## bare RuAl(110) surface, N atom (in N2; bonded to N, and to Ru of the surface) of reacted N2O (split into N2 (on Ru) and O (on Al and Ru)), adsorbed at a surface density of 1.00 × 10¹⁴ per cm²
RPBE ΔSCF on r2SCAN+rVV10 geometries results
remark: not checked against measurements; other products may be lower
shift in the nitrogen 1s binding energy with respect to nitrogen bonded to nitrogen in gaseous N₂O, once the adsorbate-free surface's work function is added: -3.54 eV

## hydroxylated (1̄11) surface of monoclinic HfO₂ with 2.3 terminal and 2.3 bridging OH groups per nm², N atom (bonded to H, C and N; donating an H bond to O) of intact adsorbed 1,2,4-triazole, adsorbed at a surface density of 0.76 × 10¹⁴ per cm²
r2SCAN ΔSCF on r2SCAN+rVV10 geometries results
remark: not checked against measurements
core-level N 1s binding-energy shift (relative to N bonded to H, C and N in gaseous triazole): -1.10 eV
initial-state part of the N 1s shift (relative to N bonded to H, C and N in gaseous triazole): 0.32 eV
final-state (screening) part of the N 1s shift (relative to N bonded to H, C and N in gaseous triazole): -1.42 eV

## am-SiO₂ with a surface OH concentration of 4.1 per nm², N atom (in C6H14NSi; bonded to 2 C and Si; accepting an H bond from O) of the adsorbed product of the step O-H* + SiMe3(NC4H8) → O-SiMe2(NC4H8)* + CH4, adsorbed at a surface density of 0.69 × 10¹⁴ per cm²
r2SCAN ΔSCF on r2SCAN+rVV10 geometries results
remark: not checked against measurements; one small patch, and a learned potential made the glass; the surface is metastable, as it has a lower form; the product may have lower forms
core-level N 1s binding-energy shift (relative to N bonded to 2 C and Si in gaseous SiMe3(NC4H8)): 0.87 eV
initial-state part of the N 1s shift (relative to N bonded to 2 C and Si in gaseous SiMe3(NC4H8)): 1.64 eV
final-state (screening) part of the N 1s shift (relative to N bonded to 2 C and Si in gaseous SiMe3(NC4H8)): -0.77 eV

## monoclinic ordered Hf₀.₅Zr₀.₅O₂ (space group Pc), V_O–N_O complex, polar orthorhombic phase, Hf and Zr in alternate (001) planes, charge -1, on the O site with 2 Hf at 2.12 to 2.24 Å and 2 Zr at 2.15 to 2.26 Å and the O site with 2 Hf at 2.13 to 2.25 Å and 2 Zr at 2.13 to 2.26 Å, atom: N with 2 Hf at 2.08 to 2.13 Å, 2 Zr at 2.11 to 2.23 Å and 3 O at 2.59 to 2.70 Å, part of the defect
r2SCAN ΔSCF results
remark: such values missed their lab check
N 1s BE shift referenced to the nitrogen-on-oxygen defect with charge -1: 0.10 eV
initial-state component of the N 1s XPS chemical shift, referenced to nitrogen substituting for oxygen in the -1 charge state: 0.17 eV
N 1s XPS shift due to final-state effects (referenced to nitrogen substituting for oxygen in the -1 charge state): -0.07 eV

## bare (010) surface of NiSi (space group Pnma, b < a and b < c), N atom (bonded to 2 C and Si, and to Si of the surface) of intact adsorbed SiMe3(NMe2), adsorbed at a surface density of 0.89 × 10¹⁴ per cm²
PBEsol ΔSCF on r2SCAN+rVV10 geometries results
remark: not checked against measurements; the thin slab distorts; the surface is metastable, as it has a lower form
N 1s binding energy plus the adsorbate-free surface's work function, minus the 1s binding energy of N bonded to 2 C and one Si in gas-phase Me3SiNMe2: 1.22 eV

## SiO₂ on polar Al₀.₂₅Ga₀.₇₅N surfaces, N atom (bonded to 4 Ga at 1.94 to 1.95 Å; 5.8 Å into the Al0.25Ga0.75N from the interface at the N face (000-1) of Al0.25Ga0.75N) in a stack
r2SCAN ΔSCF on HSE06 geometries results
remark: atoms' shifts narrowly missed their lab check; one small model of the interface
N 1s BE shift (reference: mean peak position inside the Al₀.₂₅Ga₀.₇₅N): 0.09 eV

## wurtzite aluminum nitride, point defect O_N, charge +1, atom: N with 4 Al at 1.87 to 1.91 Å, 3.1 Å from the defect
HSE06 ΔSCF on r2SCAN geometries results
remark: such values missed their lab check
N 1s XPS chemical shift relative to the defect-free host: 0.61 eV

## amorphous HfO₂ sandwiched between TiN(001) electrodes with 5.2 additional O atoms/nm², N atom (bonded to 5 Ti at 2.04 to 2.15 Å; 3.5 Å from the defect's centre; in the electrode's outer plane) at Si on Hf's site (3.1 Å into the amorphous HfO2 from the electrode's outer plane) in a stack
PBEsol ΔSCF on r2SCAN geometries results
remark: atoms' shifts narrowly missed their lab check; one small model of the interface; the stack has a lower, rebuilt form
N 1s binding energy shift with respect to the same atom without the defect: -0.19 eV
initial-state term of ΔEB(N 1s) relative to the same atom in the defect-free model: -0.22 eV
final-state (screening) contribution to the N 1s binding energy shift relative to the same atom in the defect-free structure: 0.03 eV

## model 2 of the SiO₂/Si₃N₄ interface, N atom (bonded to 3 Si at 1.72 to 1.74 Å; 0.4 Å into the amorphous SiO2 from the interface) in a stack
r2SCAN ΔSCF on HSE06 geometries results
remark: atoms' shifts narrowly missed their lab check; one small model of the interface; includes this model's interface dipole
ΔEB(N 1s) referenced to the average line position inside the a-Si₃N₄ layer: 0.34 eV

## Si₃N₄ on polar GaN surfaces, N atom (bonded to 3 Si at 1.72 to 1.76 Å; 1.5 Å into the amorphous Si3N4 from the interface at the N face (000-1) of GaN) in a stack
HSE06 ΔSCF results
remark: atoms' shifts narrowly missed their lab check; one small model of the interface; includes this model's interface dipole
N 1s BE shift (reference: mean peak position inside the GaN): 0.15 eV

## beta-silicon nitride, V_N–Si_N complex, charge -2, on the N site with 3 Si at 1.73 to 1.74 Å, atom: N with 3 Si at 1.66 to 1.82 Å, 2.8 Å from the defect
HSE06 ΔSCF on r2SCAN geometries results
remark: such values missed their lab check
N 1s XPS chemical shift vs. the equivalent site in the defect-free crystal: -2.09 eV
N 1s binding energy minus its site-averaged value in the defect-free lattice: -1.99 eV

## p(2×1)-O/Mo(110) (0.5 ML, threefold hollow), N atom (bonded to 2 C and Si, and to Mo of the surface; one of 2 alike) of intact adsorbed SiMe2(NMe2)2, adsorbed at a surface density of 0.89 × 10¹⁴ per cm²
RPBE ΔSCF on r2SCAN+rVV10 geometries results
remark: not checked against measurements
ΔBE(N 1s) vs. N bonded to 2 C and Si in Me2Si(NMe2)2(g) after adding Φ of the adsorbate-free surface: -0.04 eV